* wurtzite GaN (P63mc), aluminum–nitrogen complex (Al_Ga–N_i), charge -1, C1 symmetry, local vibrational mode: the 3rd highest of 8, mostly of atoms other than the defect's N and Al: r2SCAN (remark: may lie within the host's longitudinal optical band) fraction of the mode's kinetic energy on a nearby N atom 0.39, modal KE fraction (N neighbour, 1.93 Å from defect Al) 0.23, fractional contribution to the kinetic energy of the mode from one nitrogen atom located 1.49 Å from the defect nitrogen 0.15
* β-Si3N4, carbon–germanium complex (CSi–GeSi), charge 0, Cs symmetry, local vibrational mode: the 3rd highest of 4, in a phonon gap: r2SCAN (remark: may lie within the host's longitudinal optical band) fractional contribution of the defect's carbon atom to the kinetic energy of the mode 0.28, fraction of the mode's kinetic energy on an N atom 1.54 Å from the defect's C (larger fraction of 2 such atoms) 0.17, proportion of the vibrational mode's kinetic energy carried by an N neighbour 1.54 Å away from the C of the defect (lesser share of 2 such neighbours) 0.15, modal KE fraction (N neighbour, 1.56 Å from defect C) 0.10, modal KE fraction (N neighbour, 1.50 Å from defect C) 0.04, fraction of the mode's kinetic energy on a nearby Si atom 0.03